{"formula": "ordered GeSe0.5Te0.5", "sg": "#11", "xc": "rev-vdW-DF2", "remark": "doubtful: the gap is so narrow that the bands may be inverted", "direction-averaged hole mass mh (harmonic mean) [m_0]": 0.121}
{"formula": "CuAsSe2", "case": "(100) film, about 8 Å thick (on the ordered crystal's own axes), with Bi for the outermost As", "xc": "MS0", "VBM depth below vacuum [eV]": 4.38}
{"formula": "As2Co4Hf", "sg": "#136", "case": "Si-on-As substitution, 1 in 8", "xc": "PBEsol", "DOS near EF (about ±0.4 eV) [states/eV per atom]": 1.061, "electron spin polarization in an energy window around EF [%]": -16.92, "total spin moment per cell [μB]": 8.525, "largest local spin magnetic moment μ_spin [μB]": 0.591}
{"formula": "RbBrCl2", "sg": "P63/mmc", "case": "Te substituting for Br, 1 in 8", "xc": "PBEsol", "energy of substitution [eV]": 1.14}